cubic yttrium oxide (space group #206), Hf–H defect pair (Hf_{Y}–Hᵢ), charge +1, spin 1/2, on the Y site with 6 O at a mean 2.28 Å, about C1 symmetry, nucleus: O with 4 Y at 2.27 to 2.33 Å and 1 H at 2.38 Å, 2.38 Å from the atom with the most spin | PBEsol on HSE06 geometries (remark: this charge is never the stable one) | ¹⁷O Fermi contact term: -16.8 MHz | ¹⁷O anisotropic HFCC A_aniso (A∥ = A_iso + 2A_aniso): -15.7 MHz | e²qQ/h for ¹⁷O: -1.36 MHz | integrated spin magnetization in the atom's Voronoi volume: 0.100 electrons
rutile TiO2 (space group P42/mnm), Y on Ti's site, charge 0, spin 1/2, about C1 symmetry, nucleus: O with 3 Ti at 1.93 to 2.04 Å, 2.73 Å from the atom with the most spin | HSE | ¹⁷O Fermi contact term: -6.52 MHz | ¹⁷O anisotropic HFCC A_aniso (A∥ = A_iso + 2A_aniso): -5.41 MHz | e²qQ/h for ¹⁷O: 1.81 MHz | electric field gradient asymmetry parameter: 0.81 | integrated spin magnetization in the atom's Voronoi volume: 0.030 electrons | spin-up minus spin-down s occupation in the atom's PAW sphere: 0.001 electrons
monoclinic hafnium oxide, Ag replacing Hf (AgHf), charge -2, spin 1/2, about C1 symmetry, nucleus: O with 3 Hf at 2.08 to 2.20 Å and 1 Ag at 2.13 Å, 2.13 Å from the atom with the most spin | r2SCAN on HSE06 geometries (remark: in a test radical the isotropic part was over 25% off the all-electron value) | ¹⁷O Fermi contact term: -39.9 MHz | ¹⁷O anisotropic HFCC A_aniso (A∥ = A_iso + 2A_aniso): -13.6 MHz
HfZrO4 (space group Pc), Pt on Hf's site, polar orthorhombic phase, Hf and Zr in alternate (001) planes, charge -1, spin 1/2, about C1 symmetry, nucleus: O with 1 Pt at 2.07 Å, 2 Zr at 2.18 to 2.27 Å and 1 Hf at 2.26 Å, 2.07 Å from the atom with the most spin | HSE | ¹⁷O Fermi contact term: -8.15 MHz | ¹⁷O anisotropic HFCC A_aniso (A∥ = A_iso + 2A_aniso): -2.35 MHz | e²qQ/h for ¹⁷O: -4.48 MHz | electric field gradient asymmetry parameter: 0.29 | integrated spin magnetization in the atom's Voronoi volume: 0.011 electrons | spin-up minus spin-down s occupation in the atom's PAW sphere: 0.001 electrons